First-principles data

crystal  symmetry  system  method  remark  result
NiPtAl2  Fm-3m  (110) surface  DFT-PBE  -  Cl adsorption energy (PBE) -0.96 eV; OH adsorption energy (PBE) -0.83 eV; difference in adsorption energies E<sub>ad</sub>(Cl) − E<sub>ad</sub>(OH) at the GGA-PBE level -0.14 eV
TiN on 2.75 nm HfO2 and 0.4 nm SiO2, cap plane with 2 Y, oxygen plane with 3 vacant, contact plane with 4 vacant  -  -  DFT-PBEsol  -  work of separation W<sub>sep</sub> 7.67 J/m²
Nb<sub>3</sub>WC<sub>4</sub>  Pm-3m, no. 221  -  DFT (r2SCAN)  -  magnetic moment per atom 0.00 μ_B/atom
HoThAl<sub>6</sub>  P-6m2, no. 187  hydrogen interstitial defect  DFT (r2SCAN)  4f moments left out  interstitial hydrogen binding energy -0.30 eV; change in cell volume induced by one extra hydrogen atom 1.3 Å3; H-induced change in net cell magnetic moment (one atom added) 0.00 μB
Y<sub>3</sub>PtTeBr<sub>2</sub>  R3m, no. 160  -  optB86b-vdW  -  magnetic moment per atom 0.00 μ_B/atom
PaPd3B  Pm-3m  no spin  DFT (r2SCAN)  -  theoretical energy gap 0.00 eV
Pb8Zn3F22  P21/c  -  DFT (r2SCAN)  -  density 7.74 g cm⁻³; energy above the lowest-energy combination of other phases 3 meV/atom; E<sub>coh</sub> 3.97 eV atom⁻¹
spinel CdAl2S4  Fd-3m  interstitial H  r2SCAN+rVV10, against HSE06's band edges  -  donor level of interstitial hydrogen below the conduction-band minimum 1.13 eV; acceptor CTL w.r.t. VBM 2.40 eV; depth of the deepest CTL from the closest band edge 1.13 eV
Pb<sub>2</sub>BI<sub>7</sub>  P1, no. 1  -  hybrid DFT (HSE06)  -  theoretical smallest direct gap 3.28 eV
Cs<sub>4</sub>LiSiO<sub>4</sub>  P-4, no. 81  (120)-oriented surface  DFT-PBE  -  electron work function 1.49 eV
CaMgSn<sub>2</sub>O<sub>6</sub>  R3, no. 146  -  DD-r2SCANH with spin-orbit coupling  -  offset of the lowest direct gap above the band gap computed with DD-r²SCANH 0.18 eV
mercury dichloride  Pnma, no. 62  (210)-oriented surface  HSE06, with the vacuum from r2SCAN+rVV10  -  ionisation potential at the HSE06 level 8.57 eV; E<sub>vac</sub> − E<sub>CBM</sub> (HSE06, most stable face) 4.31 eV
FeCoP4  P21/c  -  DFT (r2SCAN)  the magnetic order is undecided  maximum local magnetic moment 0.75 μB; μ<sub>0M</sub> 0.00 T; magnitude of the spin polarization at the Fermi level 0.0 %; min(E<sub>non</sub>-FM) − E<sub>FM</sub> -3 meV per magnetic atom
BaSrPdAg  F-43m, no. 216  -  r2SCAN+rVV10  -  density 6.37 g cm⁻³; energy above the lowest-energy combination of other phases 67 meV/atom; E<sub>coh</sub> 3.29 eV atom⁻¹; electronic density of states at the Fermi level N(E<sub>F</sub>) 0.55 per eV per atom
Y<sub>2</sub>Mg<sub>2</sub>Nb<sub>3</sub>B<sub>12</sub>  R-3m, no. 166  (0001)-oriented surface  RPBE  -  ΔE_H (RPBE) -0.11 eV; RPBE-calculated adsorption energy E<sub>ads</sub> for CH<sub>3</sub> 1.09 eV; H adsorption energy minus CH<sub>3</sub> adsorption energy (RPBE) -1.21 eV
mixed FSi–SiBr dimer structure (ε = +1%)  -  -  Quantum ESPRESSO (PBE, equivalent core)  -  Si 2p binding energy shift of the left atom 0.99 eV; Si 2p core-level shift of the right atom 0.53 eV
ScInP<sub>2</sub>S<sub>6</sub>  P-3, no. 147  -  HSE06+D3  -  magnetic moment per atom 0.00 μ_B/atom
Zr2CoNi5  Amm2  -  DFT (r2SCAN)  -  maximum local magnetic moment 1.26 μB; μ<sub>0M</sub> 0.00 T; magnitude of the spin polarization at the Fermi level 0.0 %; min(E<sub>non</sub>-FM) − E<sub>FM</sub> -28 meV per magnetic atom
Eu2PI  R-3m  -  r2SCAN+rVV10  the magnetic order is undecided  magnetic moment per atom 3.50 μ_B/atom
Li2PbZnO4  I-4m2  -  hybrid DFT (HSE06)  -  theoretical energy gap 2.09 eV
CsBaAu<sub>4</sub>  P6/mmm, no. 191  (10-13)-oriented surface  DFT (r2SCAN)  -  surface energy per unit area 0.44 J/m²
lithium-doped ZnO with a dopant concentration of 10^15 cm⁻³, annealed at 850 °C after growth at 850 °C, an anion share of 0.9 and a hydrogen partial pressure of 10^0 bar  -  -  Ours   (r2SCAN)  hydrogen from H2 or its compound with the anion, whichever gives it the lower chemical potential; an upper limit  log10 of the compensating charge concentration in cm⁻³ 12
CuSe<sub>2</sub>Br  P2<sub>1</sub>/c, no. 14  -  hybrid DFT (HSE06)  -  theoretical energy gap 1.63 eV
LiTh<sub>4</sub>Sb<sub>2</sub>Te<sub>3</sub>  P6<sub>3</sub>/mmc, no. 194  (0001)-oriented surface  r2SCAN+rVV10  -  surface energy per unit area 0.33 J/m²